Computed values

CsCl-type IrGa, species: O2 by r2SCAN -> energy released on O<sub>2</sub> uptake 5.78 eV per molecule, gravimetric O<sub>2</sub> uptake in the first step 9.2 %